Computed values

| Crystal | Symmetry | Functional | Cell volume per atom [A^3/atom] |
|---|---|---|---|
| PdCr2C2 | Immm | PBE | 10.3 |